Relaxed structures from a DFT study of As on O's site at the perfect basal screw dislocation in ZnO (P63mc)

They can include metastable forms and reference structures, such as a clean host or a free molecule. Learned potentials proposed many of the starting structures, and made any amorphous part.

The defect in the perfect supercell (AsO287Zn288, net moment 1 μB), relaxed in r2SCAN:
576
Lattice="16.8108 -15.6338 0 16.8108 15.6338 0 0 0 12.941" pbc="T T T"
Zn 13.065 -10.428 -0.001
O 13.069 -8.451 0
O 24.29 -8.429 0.001
Zn 9.339 -7.827 0.002
Zn 14.935 -7.821 -0.001
O 9.339 -5.85 0.002
O 20.546 -5.854 -0.001
O 14.939 -5.845 0
O 26.153 -5.839 0
Zn 7.471 -5.22 0.006
Zn 13.071 -5.221 0.001
Zn 18.679 -5.224 -0.001
Zn 24.281 -5.225 -0.001
O 7.458 -3.241 0.003
O 13.075 -3.244 0.002
O 18.679 -3.246 0.001
O 24.28 -3.245 0
O 29.878 -3.243 -0.001
Zn 9.329 -2.612 0.004
Zn 14.943 -2.621 0.001
Zn 20.546 -2.619 0
Zn 26.147 -2.619 0
O 14.95 -0.642 0
O 20.547 -0.642 0
O 26.141 -0.64 -0.001
Zn 13.084 -0.015 0.001
Zn 18.68 -0.016 0
Zn 24.275 -0.014 0
O 13.077 1.964 0
O 18.679 1.963 0
O 24.279 1.965 0
Zn 9.355 2.596 0.001
Zn 14.945 2.585 0
Zn 20.546 2.589 0.001
Zn 26.147 2.589 -0.001
O 9.349 4.575 0.001
O 14.94 4.562 0.001
O 20.546 4.569 0.002
O 26.154 4.566 0
Zn 7.492 5.234 0.004
Zn 13.076 5.2 0
Zn 18.676 5.187 0.002
Zn 24.285 5.179 0
O 13.073 7.177 0
O 18.671 7.169 0.003
Zn 9.348 7.819 0
Zn 14.942 7.801 0.002
Zn 20.545 7.775 0.005
O 14.944 9.778 0.002
O 20.541 9.766 0.014
Zn 18.62 10.275 0.003
Zn 13.077 10.413 0
Zn 3.699 -3.013 0.081
O 15.851 -13.653 1.618
Zn 17.715 -13.006 1.639
O 12.138 -11.058 1.617
O 17.734 -11.034 1.623
Zn 15.865 -10.42 1.616
Zn 21.477 -10.447 1.603
O 10.27 -8.457 1.62
O 21.48 -8.463 1.613
O 15.871 -8.445 1.616
Zn 12.137 -7.825 1.619
Zn 17.744 -7.831 1.61
Zn 23.344 -7.824 1.619
O 6.579 -5.901 1.625
O 17.743 -5.852 1.615
O 12.139 -5.849 1.619
O 23.347 -5.846 1.618
Zn 10.271 -5.223 1.62
Zn 15.876 -5.224 1.617
Zn 21.479 -5.222 1.615
Zn 27.087 -5.217 1.618
O 10.272 -3.245 1.617
O 15.877 -3.246 1.618
O 21.479 -3.245 1.617
O 27.081 -3.24 1.618
Zn 6.532 -2.629 1.637
Zn 12.14 -2.618 1.619
Zn 17.745 -2.621 1.617
Zn 23.347 -2.619 1.617
Zn 28.95 -2.617 1.618
O 0.833 -0.629 1.635
O 12.154 -0.641 1.617
O 17.748 -0.642 1.617
O 23.345 -0.641 1.617
O 28.935 -0.638 1.621
Zn 10.286 -0.014 1.614
Zn 15.881 -0.017 1.617
Zn 21.478 -0.016 1.617
Zn 27.069 -0.013 1.619
Zn 32.597 0.004 1.637
O 10.281 1.967 1.62
O 15.877 1.961 1.619
O 21.479 1.963 1.618
O 27.078 1.965 1.618
Zn 6.587 2.637 1.619
Zn 12.15 2.594 1.619
Zn 17.745 2.585 1.617
Zn 23.346 2.587 1.619
Zn 28.942 2.599 1.617
O 6.554 4.605 1.617
O 12.146 4.572 1.619
O 17.742 4.563 1.618
O 23.349 4.566 1.621
Zn 10.282 5.207 1.617
Zn 15.871 5.185 1.619
Zn 21.481 5.187 1.622
Zn 27.08 5.2 1.619
O 10.276 7.184 1.617
O 15.862 7.16 1.62
O 21.483 7.169 1.628
Zn 12.145 7.809 1.618
Zn 17.732 7.762 1.637
Zn 23.368 7.76 1.624
O 12.142 9.786 1.617
Zn 15.872 10.413 1.622
O 15.864 12.389 1.619
Zn 17.74 13.022 1.595
O 4.725 -3.405 1.71
O 6.701 -0.654 1.699
O 4.71 2.033 1.661
O 17.722 9.734 1.654
Zn 21.51 10.269 1.674
Zn 4.907 0.081 1.862
O 18.68 -13.666 3.225
Zn 14.925 -13.03 3.242
O 14.936 -11.054 3.235
O 20.542 -11.035 3.239
Zn 13.068 -10.429 3.236
Zn 18.673 -10.415 3.237
O 13.072 -8.453 3.236
O 18.677 -8.441 3.235
O 24.286 -8.44 3.236
Zn 9.341 -7.831 3.24
Zn 14.939 -7.825 3.236
Zn 20.548 -7.827 3.227
O 9.349 -5.855 3.242
O 14.941 -5.848 3.236
O 20.546 -5.849 3.232
O 26.152 -5.844 3.234
Zn 7.48 -5.229 3.245
Zn 13.073 -5.223 3.236
Zn 18.678 -5.226 3.232
Zn 24.283 -5.22 3.233
O 13.075 -3.246 3.235
O 18.678 -3.247 3.234
O 24.281 -3.242 3.235
O 29.879 -3.245 3.237
Zn 3.756 -2.617 3.23
Zn 9.352 -2.623 3.244
Zn 14.943 -2.62 3.235
Zn 20.544 -2.62 3.233
Zn 26.148 -2.617 3.236
O 14.952 -0.643 3.235
O 20.545 -0.642 3.234
O 26.142 -0.639 3.237
Zn 1.881 -0.016 3.197
Zn 13.086 -0.014 3.233
Zn 18.679 -0.016 3.234
Zn 24.275 -0.015 3.235
Zn 29.853 -0.007 3.244
O 7.496 1.983 3.247
O 13.08 1.965 3.236
O 18.678 1.963 3.236
O 24.279 1.964 3.236
O 29.872 1.971 3.236
Zn 9.367 2.609 3.241
Zn 14.947 2.589 3.237
Zn 20.547 2.585 3.237
Zn 26.146 2.59 3.236
O 9.348 4.584 3.237
O 14.944 4.566 3.241
O 20.548 4.564 3.24
O 26.152 4.567 3.236
Zn 7.482 5.219 3.241
Zn 13.08 5.202 3.236
Zn 18.675 5.172 3.243
Zn 24.284 5.185 3.244
O 18.671 7.146 3.249
O 13.075 7.179 3.236
Zn 9.344 7.814 3.234
Zn 14.942 7.807 3.238
O 14.938 9.783 3.241
Zn 13.073 10.413 3.237
Zn 18.679 10.414 3.236
O 18.689 12.397 3.216
Zn 14.938 13.014 3.238
O 7.489 -3.254 3.255
O 3.762 -0.631 3.3
O 9.418 -0.646 3.263
O 31.713 -0.642 3.256
Zn 7.582 0.008 3.313
Zn 3.722 2.629 3.254
O 24.289 7.16 3.252
Zn 20.537 7.76 3.258
O 20.527 9.733 3.277
O 15.874 -13.666 4.847
Zn 17.741 -13.041 4.845
O 17.742 -11.062 4.849
Zn 21.486 -10.414 4.85
Zn 21.479 -5.221 4.849
O 0.941 -0.632 4.829
Zn 32.692 -0.013 4.845
O 15.885 12.393 4.849
Zn 17.755 13.021 4.841
O 12.138 -11.06 4.853
Zn 15.875 -10.431 4.851
O 10.274 -8.457 4.858
O 15.875 -8.454 4.851
O 21.482 -8.44 4.851
Zn 12.14 -7.828 4.855
Zn 17.741 -7.82 4.851
Zn 23.35 -7.816 4.853
O 6.536 -5.855 4.859
O 12.144 -5.851 4.856
O 17.743 -5.844 4.852
O 23.348 -5.84 4.852
Zn 10.277 -5.225 4.86
Zn 15.875 -5.221 4.852
Zn 27.085 -5.219 4.853
O 4.675 -3.245 4.868
O 10.284 -3.248 4.864
O 15.877 -3.245 4.853
O 21.478 -3.243 4.851
O 27.082 -3.243 4.853
Zn 6.543 -2.619 4.86
Zn 12.15 -2.62 4.858
Zn 17.745 -2.62 4.851
Zn 23.345 -2.618 4.851
Zn 28.95 -2.617 4.855
O 6.56 -0.634 4.87
O 12.179 -0.643 4.863
O 17.75 -0.643 4.851
O 23.341 -0.641 4.851
O 28.934 -0.64 4.86
Zn 4.696 0.006 4.904
Zn 10.325 -0.003 4.878
Zn 15.884 -0.017 4.851
Zn 21.475 -0.017 4.853
Zn 27.07 -0.011 4.856
O 4.681 1.981 4.855
O 10.29 1.974 4.86
O 15.879 1.961 4.853
O 21.477 1.961 4.854
O 27.077 1.967 4.855
Zn 6.548 2.613 4.855
Zn 12.158 2.601 4.856
Zn 17.746 2.584 4.856
Zn 23.345 2.585 4.855
Zn 28.942 2.597 4.855
O 6.542 4.588 4.852
O 12.147 4.577 4.855
O 17.742 4.561 4.861
O 23.348 4.562 4.859
Zn 10.283 5.21 4.855
Zn 15.88 5.2 4.854
Zn 21.481 5.184 4.862
Zn 27.081 5.2 4.855
O 10.276 7.186 4.853
O 15.878 7.177 4.854
O 21.486 7.159 4.87
Zn 12.145 7.81 4.854
Zn 17.745 7.809 4.857
Zn 23.348 7.801 4.859
O 12.141 9.787 4.855
O 17.745 9.786 4.857
Zn 15.879 10.414 4.853
Zn 21.479 10.412 4.863
O 18.681 -13.663 6.462
Zn 14.938 -13.04 6.464
O 14.94 -11.062 6.466
O 20.547 -11.044 6.464
Zn 13.073 -10.432 6.469
Zn 18.675 -10.427 6.465
O 13.075 -8.455 6.471
O 18.676 -8.45 6.467
O 24.286 -8.444 6.468
Zn 9.337 -7.828 6.473
Zn 14.941 -7.827 6.468
Zn 20.542 -7.816 6.465
O 9.336 -5.85 6.475
O 14.944 -5.85 6.471
O 20.544 -5.84 6.468
O 26.149 -5.844 6.469
Zn 7.469 -5.221 6.477
Zn 13.076 -5.224 6.473
Zn 18.676 -5.217 6.468
Zn 24.283 -5.216 6.468
O 7.476 -3.242 6.482
O 13.082 -3.248 6.476
O 18.677 -3.241 6.47
O 24.278 -3.24 6.469
O 29.891 -3.242 6.469
Zn 3.737 -2.624 6.483
Zn 9.345 -2.618 6.476
Zn 14.948 -2.62 6.473
Zn 20.546 -2.621 6.47
Zn 26.146 -2.617 6.469
O 3.727 -0.645 6.468
O 9.364 -0.637 6.475
O 14.964 -0.643 6.473
O 20.546 -0.643 6.471
O 26.134 -0.64 6.467
O 31.753 -0.636 6.46
Zn 1.861 -0.012 6.457
Zn 7.505 0.001 6.477
Zn 13.105 -0.009 6.476
Zn 18.679 -0.021 6.471
Zn 24.269 -0.016 6.47
Zn 29.885 -0.013 6.466
O 7.484 1.979 6.471
O 13.088 1.969 6.471
O 18.679 1.957 6.472
O 24.277 1.962 6.472
O 29.882 1.967 6.468
Zn 3.731 2.615 6.46
Zn 9.352 2.606 6.471
Zn 14.955 2.596 6.471
Zn 20.544 2.585 6.473
Zn 26.141 2.595 6.469
O 9.345 4.583 6.47
O 14.947 4.573 6.471
O 20.542 4.562 6.475
O 26.147 4.573 6.471
Zn 7.479 5.214 6.468
Zn 13.083 5.205 6.471
Zn 18.678 5.199 6.472
Zn 24.279 5.199 6.473
O 13.079 7.182 6.47
O 18.68 7.176 6.473
O 24.283 7.176 6.477
Zn 9.343 7.814 6.469
Zn 14.947 7.809 6.471
Zn 20.547 7.807 6.477
O 14.945 9.786 6.471
O 20.546 9.784 6.482
Zn 13.079 10.414 6.47
Zn 18.678 10.415 6.473
O 18.677 12.394 6.469
Zn 14.95 13.019 6.468
Zn 4.691 0.009 8.034
O 15.871 -13.666 8.083
Zn 17.737 -13.04 8.075
O 12.136 -11.058 8.084
O 17.739 -11.06 8.079
Zn 15.873 -10.43 8.082
Zn 21.488 -10.404 8.073
O 10.272 -8.454 8.09
O 15.875 -8.452 8.086
O 21.484 -8.431 8.081
Zn 12.139 -7.827 8.087
Zn 17.74 -7.817 8.081
Zn 23.352 -7.811 8.083
O 6.535 -5.849 8.096
O 12.14 -5.849 8.089
O 17.743 -5.841 8.086
O 23.349 -5.836 8.086
Zn 10.273 -5.223 8.091
Zn 15.875 -5.22 8.088
Zn 21.478 -5.222 8.089
Zn 27.084 -5.219 8.086
O 4.67 -3.24 8.107
O 10.277 -3.245 8.094
O 15.878 -3.244 8.092
O 21.478 -3.244 8.089
O 27.08 -3.243 8.085
Zn 6.538 -2.612 8.097
Zn 12.145 -2.62 8.091
Zn 17.746 -2.621 8.091
Zn 23.345 -2.62 8.089
Zn 28.948 -2.617 8.082
O 0.934 -0.631 8.079
O 6.555 -0.629 8.08
O 12.169 -0.642 8.086
O 17.751 -0.643 8.092
O 23.342 -0.642 8.089
O 28.926 -0.64 8.067
Zn 10.312 -0.005 8.08
Zn 15.886 -0.016 8.093
Zn 21.476 -0.017 8.089
Zn 27.064 -0.01 8.08
Zn 32.687 -0.014 8.08
O 4.678 1.986 8.069
O 10.29 1.972 8.082
O 15.88 1.962 8.089
O 21.478 1.961 8.089
O 27.075 1.968 8.085
Zn 6.546 2.615 8.085
Zn 12.157 2.6 8.087
Zn 17.747 2.587 8.087
Zn 23.345 2.589 8.088
Zn 28.94 2.599 8.078
O 6.541 4.591 8.085
O 12.147 4.577 8.086
O 17.743 4.563 8.085
O 23.347 4.566 8.088
Zn 10.283 5.211 8.085
Zn 15.88 5.2 8.089
Zn 21.48 5.192 8.088
Zn 27.079 5.202 8.088
O 10.276 7.187 8.086
O 15.879 7.177 8.088
O 21.484 7.168 8.088
Zn 12.145 7.81 8.086
Zn 17.746 7.808 8.088
Zn 23.347 7.807 8.091
O 12.14 9.787 8.084
O 17.746 9.785 8.089
Zn 15.879 10.414 8.089
Zn 21.479 10.416 8.097
O 15.883 12.392 8.087
Zn 17.751 13.024 8.096
O 3.752 -0.621 9.635
O 18.676 -13.659 9.697
Zn 14.92 -13.027 9.686
O 14.935 -11.051 9.699
O 20.535 -11.005 9.684
Zn 13.066 -10.428 9.702
Zn 18.664 -10.402 9.691
O 13.072 -8.451 9.706
O 18.673 -8.43 9.7
O 24.287 -8.432 9.699
Zn 9.338 -7.826 9.706
Zn 14.939 -7.823 9.702
Zn 20.549 -7.829 9.709
O 9.339 -5.848 9.708
O 14.941 -5.847 9.705
O 20.547 -5.849 9.707
O 26.153 -5.841 9.706
Zn 7.472 -5.217 9.712
Zn 13.073 -5.222 9.707
Zn 18.679 -5.227 9.707
Zn 24.283 -5.221 9.708
O 7.468 -3.24 9.718
O 13.075 -3.245 9.711
O 18.679 -3.248 9.708
O 24.28 -3.243 9.706
O 29.875 -3.246 9.701
Zn 3.745 -2.604 9.738
Zn 9.339 -2.621 9.711
Zn 14.943 -2.619 9.709
Zn 20.545 -2.621 9.707
Zn 26.148 -2.617 9.703
O 9.39 -0.643 9.693
O 14.951 -0.641 9.708
O 20.546 -0.642 9.708
O 26.141 -0.639 9.701
O 31.69 -0.645 9.655
Zn 1.871 -0.013 9.713
Zn 7.549 0.008 9.657
Zn 13.086 -0.013 9.71
Zn 18.681 -0.015 9.708
Zn 24.274 -0.015 9.705
Zn 29.836 -0.004 9.685
O 7.497 1.986 9.691
O 13.08 1.966 9.706
O 18.679 1.963 9.707
O 24.278 1.964 9.705
O 29.868 1.973 9.699
Zn 9.367 2.61 9.699
Zn 14.948 2.59 9.705
Zn 20.547 2.587 9.706
Zn 26.145 2.593 9.704
Zn 3.708 2.663 9.65
O 9.349 4.586 9.702
O 14.943 4.567 9.702
O 20.548 4.565 9.707
O 26.149 4.571 9.705
Zn 7.486 5.229 9.692
Zn 13.079 5.202 9.706
Zn 18.678 5.179 9.702
Zn 24.281 5.193 9.703
O 13.074 7.179 9.704
O 18.677 7.154 9.697
O 24.285 7.17 9.703
Zn 9.347 7.817 9.706
Zn 14.942 7.805 9.704
Zn 20.54 7.781 9.701
O 14.937 9.78 9.699
O 20.535 9.758 9.699
Zn 13.072 10.412 9.703
Zn 18.677 10.416 9.71
O 18.686 12.396 9.718
Zn 14.934 13.013 9.699
Zn 4.834 0.19 11.073
O 0.777 -0.65 11.227
O 4.719 2.132 11.244
O 15.847 -13.651 11.311
Zn 17.71 -12.998 11.281
O 12.137 -11.057 11.321
O 17.732 -11.029 11.307
Zn 21.477 -10.453 11.329
Zn 15.861 -10.418 11.319
O 10.271 -8.455 11.324
O 21.48 -8.464 11.324
O 15.87 -8.443 11.322
Zn 12.137 -7.825 11.322
Zn 17.742 -7.828 11.328
Zn 23.344 -7.829 11.321
O 6.555 -5.876 11.329
O 12.139 -5.848 11.324
O 17.743 -5.849 11.325
O 23.347 -5.848 11.323
Zn 10.271 -5.221 11.327
Zn 15.876 -5.223 11.323
Zn 21.48 -5.223 11.324
Zn 27.087 -5.216 11.323
O 4.676 -3.329 11.322
O 10.27 -3.243 11.331
O 15.877 -3.245 11.325
O 21.48 -3.246 11.324
O 27.08 -3.24 11.322
Zn 6.513 -2.603 11.332
Zn 12.138 -2.618 11.327
Zn 17.745 -2.621 11.324
Zn 23.347 -2.619 11.324
Zn 28.949 -2.616 11.32
O 6.619 -0.622 11.264
O 12.153 -0.64 11.325
O 17.748 -0.643 11.325
O 23.345 -0.641 11.323
O 28.933 -0.637 11.316
Zn 10.287 -0.01 11.328
Zn 15.882 -0.016 11.325
Zn 21.478 -0.016 11.324
Zn 27.066 -0.012 11.32
Zn 32.56 0.007 11.277
O 10.281 1.97 11.321
O 15.879 1.962 11.324
O 21.479 1.963 11.325
O 27.076 1.965 11.321
Zn 12.15 2.596 11.323
Zn 17.745 2.587 11.324
Zn 23.346 2.587 11.322
Zn 28.941 2.6 11.319
Zn 6.606 2.664 11.316
O 6.563 4.63 11.321
O 12.145 4.573 11.323
O 17.743 4.566 11.325
O 23.347 4.566 11.322
Zn 10.28 5.207 11.324
Zn 15.871 5.185 11.324
Zn 21.481 5.19 11.324
Zn 27.079 5.202 11.323
O 10.275 7.184 11.323
O 15.862 7.161 11.323
O 21.481 7.171 11.325
Zn 12.144 7.808 11.323
Zn 17.733 7.763 11.309
Zn 23.359 7.781 11.326
O 17.722 9.735 11.292
O 12.142 9.785 11.324
Zn 21.493 10.327 11.308
Zn 15.868 10.407 11.319
O 15.856 12.38 11.317
Zn 17.734 13.011 11.339
O 18.607 -13.59 12.93
Zn 14.926 -13.025 12.937
O 20.544 -11.102 12.939
O 14.935 -11.049 12.938
Zn 18.686 -10.451 12.936
O 18.68 -8.466 12.938
Zn 20.545 -7.833 12.938
As 3.731 -0.679 12.935
O 9.351 -0.634 12.939
O 31.713 -0.634 12.936
Zn 7.471 -0.012 12.94
Zn 29.846 -0.005 12.939
Zn 1.538 0.082 12.872
O 7.482 1.974 12.938
O 29.871 1.973 12.938
Zn 3.733 2.52 12.929
O 24.291 7.154 12.94
O 18.582 12.235 12.939
Zn 14.937 13.017 12.938
